MgCoO2 (P3m1, no. 156) / rigid-ion Morse (force field) (remark: not the ground state) / shear modulus (Hill average) 31.41 GPa / Young's modulus (Hill average) 86.52 GPa / elastic constant C11 170.6 GPa / elastic constant C12 111.3 GPa / elastic constant C13 98.67 GPa / elastic constant C33 124.0 GPa